Calculated properties

## trigonal FeIrBr₆ in P3̄1c, trigonal
r2SCAN+U+rVV10 results
ΔE_f: -0.53 eV per atom

## half-Heusler MgCuSn
DFT-r2SCAN results
ΔE_f: -0.19 eV per atom

## trigonal Ba₂MgH₆ in P3̄m1, trigonal
DFT-r2SCAN results
ΔE_f: -0.57 eV per atom

## chalcopyrite CuAlS₂
DFT (LDA) results
ΔE_f: -0.88 eV per atom

## monoclinic Y₂Sc₃Rh₂ in C2/m, monoclinic
DFT-r2SCAN results
ΔE_f: -0.60 eV per atom

## orthorhombic PbHo₂O₂ in Cmcm, orthorhombic
DFT-HSE06 results
ΔE_f: -2.71 eV per atom

## Ba8Gd4Cu12O27 in C2/m
r2SCAN+U results
ΔE_f: -2.09 eV per atom

## rhombohedral Nb₅Al₂C₃ in R3̄m, rhombohedral
optB88-vdW results
ΔE_f: -0.59 eV per atom

## Mg2Ni3Sn2 in R3m
r2SCAN+rVV10 results
ΔE_f: -0.29 eV per atom

## orthorhombic CuIn₃Sb₂Te₂ in Fmm2, orthorhombic
r2SCANh results
ΔE_f: -0.33 eV per atom

## SrNiN in P42/mmc
DFT-r2SCAN results
ΔE_f: -0.64 eV per atom

## orthorhombic ZrGe₂O₆ in Pbcn, orthorhombic
DFT-r2SCAN results
ΔE_f: -2.44 eV per atom

## hexagonal AuGaSn in P6̄m2, hexagonal
DFT-r2SCAN results
ΔE_f: -0.04 eV per atom

## tetragonal La₅IrSe₄ in I4/mmm, tetragonal
DFT-r2SCAN results
ΔE_f: -1.96 eV per atom

## beta-MnS
r2SCAN+rVV10 results
ΔE_f: -1.10 eV per atom
expt.: formation enthalpy -47.6 kcal/mol (β, sphalerite, 298 K)

## Li7In2 in P-3m1
DFT-r2SCAN results
ΔE_f: -0.26 eV per atom

## orthorhombic CaLu₂O₄ in Pnma, orthorhombic
DFT-r2SCAN results
ΔE_f: -3.65 eV per atom

## zinc-blende GaP in F4̄3m, cubic
DFT-HSE06 results
ΔE_f: -0.52 eV per atom
expt.: formation enthalpy -102.5 kJ/mol (cubic, 298 K)

## tetragonal Ca₂AlO₄ in I4/mmm, tetragonal
DFT-r2SCAN results
ΔE_f: -2.98 eV per atom

## β-Ag₃VO₄
r2SCAN+rVV10 results
ΔE_f: -1.24 eV per atom

## orthorhombic La₅AuIn₂ in Pbam, orthorhombic
DFT-r2SCAN results
ΔE_f: -0.56 eV per atom

## orthorhombic Hf₂Sb₃Te in Pnnm, orthorhombic
r2SCAN+rVV10 results
ΔE_f: -0.52 eV per atom

## orthorhombic Ca₂MnN₃ in Cmce, orthorhombic
DFT-r2SCAN results
ΔE_f: -0.98 eV per atom

## tetragonal Rh₄ZnSi₂ in P4/mmm, tetragonal
DFT-r2SCAN results
ΔE_f: -0.76 eV per atom

## orthorhombic Na₂CuP in Cmcm, orthorhombic
DFT-HSE06 results
ΔE_f: -0.44 eV per atom

## cubic RhHgTl₃ in Pm3̄m, cubic
r2SCAN+rVV10 results
ΔE_f: -0.01 eV per atom

## La3Ni2Si3 in Cmcm
DFT-r2SCAN results
ΔE_f: -0.72 eV per atom

## rhombohedral MoBe₃ in R3̄m, rhombohedral
DFT-r2SCAN results
ΔE_f: -0.26 eV per atom

## Pd4Ga3Ge in R3
DFT-r2SCAN results
ΔE_f: -0.58 eV per atom

## monoclinic NiS₃O₉ in Cc, monoclinic
r2SCAN+U results
ΔE_f: -1.33 eV per atom

## orthorhombic CsDyBeTe₃ in Cmcm, orthorhombic
r2SCAN+rVV10 results
ΔE_f: -1.24 eV per atom

## monoclinic HgTeO₄ in P2/c, monoclinic
DFT-HSE06 results
ΔE_f: -0.70 eV per atom